Computed values

When the conversion of [VO(H2O)5]²⁺ to dissolved [VO(C2H6O7P2)(H2O)3] in water with uptake of one C2H6O7P2²⁻ and loss of 2 H2O (ligand, in any protonation state: 1-hydroxyethane-1,1-diphosphonate) is calculated with PBE0-D3(BJ)/SMD//B3LYP-D4 with 12 explicit outer waters (remark: the same calculation in ωB97M-V/SMD missed its lab check; the method's mean absolute error on like measurements is 3.3 log units; a structure keeps a stray imaginary mode), the log10 of the binding constant at 25 °C is 10.0.
We ran LC-ωPBE-D3(BJ)/SMD//B3LYP-D4 with no outer waters on [Cu(H2O)6]²⁺ + C5HF6O2⁻ = [Cu(C5HF6O2)(H2O)4]⁺ + 2 H2O (aqueous) (ligand, in any protonation state: hexafluoroacetylacetonate) (remark: the same calculation in ωB97M-V/SMD missed its lab check; the method's mean absolute error on like measurements is 10.4 log units) and found that its log10 of the binding constant at 25 °C is 9.7.
We ran PBE0-D3(BJ)/SMD//B3LYP-D4 with no outer waters on [Fe(C2H4NO2)2(H2O)2]⁺(aq) + C2H4NO2⁻(aq) ⇌ [Fe(C2H4NO2)3](aq) + 2 H2O (ligand, in any protonation state: glycinate) (remark: the same calculation in ωB97M-V/SMD missed its lab check; the method's mean absolute error on like measurements is 10.0 log units) and found that its log10 of the binding constant at 25 °C is 16.9.
We ran ωB97M-V/SMD//B3LYP-D4 with 12 explicit outer waters on the aqueous equilibrium [Ni(C2H4NO2)2(H2O)2] + C2H4NO2⁻ ⇌ [Ni(C2H4NO2)3]⁻ + 2 H2O (ligand, in any protonation state: glycinate) (remark: this method missed its lab check; the method's mean absolute error on like measurements is 2.5 log units) and found that its log10 of the binding constant at 25 °C is 7.8 and its standard Gibbs energy of reaction at 25 °C is -44.5 kJ/mol.
We ran ωB97M-V/C-PCM//B3LYP-D4 with no outer waters on the aqueous equilibrium [Hg(H2O)6]²⁺ + C10H12N2O8⁴⁻ ⇌ [Hg(C10H12N2O8)(H2O)]²⁻ + 5 H2O (ligand, in any protonation state: ethylenediaminetetraacetate) (remark: the same calculation in ωB97M-V/SMD missed its lab check) and found that its log10 of the binding constant at 25 °C is 57.1.
We ran PBE0-D3(BJ)/SMD//B3LYP-D4 with no outer waters on the displacement of 2 H2O from aqueous [Rh(H2O)6]³⁺ by one C5H7O2⁻ anion to form [Rh(C5H7O2)(H2O)4]²⁺ (ligand, in any protonation state: acetylacetonate) (remark: the same calculation in ωB97M-V/SMD missed its lab check; the method's mean absolute error on like measurements is 10.0 log units) and found that its log10 of the binding constant at 25 °C is 30.8.
We ran LC-ωPBE-D3(BJ)/SMD//B3LYP-D4 with no outer waters on the complexation equilibrium [Mn(C3H4N2)(H2O)5]²⁺ + C3H4N2 ⇄ [Mn(C3H4N2)2(H2O)5]²⁺ in water (ligand, in any protonation state: pyrazole) (remark: the same calculation in ωB97M-V/SMD missed its lab check; the method's mean absolute error on like measurements is 10.4 log units) and found that its log10 of the binding constant at 25 °C is -3.2.
We ran PBE0-D3(BJ)/SMD//B3LYP-D4 with no outer waters on the aqueous equilibrium [Hg(H2O)6]²⁺ + Br⁻ ⇌ [HgBr(H2O)4]⁺ + 2 H2O (remark: the same calculation in ωB97M-V/SMD missed its lab check; the method's mean absolute error on like measurements is 10.0 log units) and found that its log10 of the binding constant at 25 °C is 20.2.